Calculated properties

SiO2 (Pna21), antimony at the silicon position, 12.5% Sb doping
functional: DFT (PBEsol)
theoretical max. energy gap near EF: 3.369 eV
theoretical ε(lowest unoccupied) − ε(highest occupied): 0.630 eV
observed: undoped SiO2 (amorphous): band gap = 8.9 eV (approximate)

CuSn3O4 (P4mm)
functional: AM05
remark: doubtful
DOS near EF (about ±0.4 eV): 0.197 states/eV per atom

AlBN2 (P3m1), (11-20) surface, 7.2 Å film
functional: HSE06@PBE
theoretical minimum direct band gap: 3.659 eV

NiZr6Te2 (P-62m), hafnium at the zirconium position (14-fold site), 5.56% Hf doping
functional: DFT-LDA
a: 7.586 Å
c-axis length: 3.638 Å
average nearest-neighbor distance at the 2-coordinate dopant site: 2.541 Å
change in average atomic volume: -0.203 %

GeSi3 (Pmm2), (100) biaxial strain ε = +1% (a {110} plane of the underlying cubic structure)
functional: DFT (PBEsol)
a: 3.874 Å
cell length b: 3.917 Å
c-axis length: 5.534 Å

Zr2CN (P4/mmm)
functional: DFT-LDA
DOS near EF (about ±0.4 eV): 0.256 states/eV per atom

NiH (Fm-3m), (110) surface, 21.1 Å film
functional: revPBE
remark: doubtful
DOS near EF (about ±0.2 eV): 0.521 states/eV per atom

CuPt7 (Fm-3m), neutral nitrogen at an interstitial site, 32 atoms per supercell
functional: DFT (PBE)
maximum atomic displacement in the host lattice: 0.238 Å